DFT results

Crystal  System  Theory  Remark  ¹⁷O quadrupole coupling constant (C_Q) [MHz]  Quadrupolar asymmetry parameter η_Q
low-density a-InGaZnO₄ (ρ = 5.24 g/cm³)  O atom (bonded to 1 In, 1 Ga and 1 Zn; to 1 In, 1 Ga and 2 Zn without the defect; 2.72 Å from the defect) at an O vacancy (charge 0; the missing O was bonded to 2 In and 1 Zn; nearest metals In at 1.6 Å, In at 1.7 Å, Zn at 2.2 Å, Ga at 3.2 Å and Zn at 3.3 Å)  r²SCAN  such values missed their lab check; a learned potential made the glass  4.50  0.80